Computed values

HfS2 (space group Pa-3) | r2SCAN+D3(BJ) | relative energy (octahedral 1T polymorph taken as zero) 260.9 meV per atom
SnSe2 (space group P63/mmc) | PET-OMat-S (machine-learned potential) (remark: doubtful: it includes the strain energy of another functional's geometry) | relative energy (octahedral 1T polymorph taken as zero) 214.8 meV per atom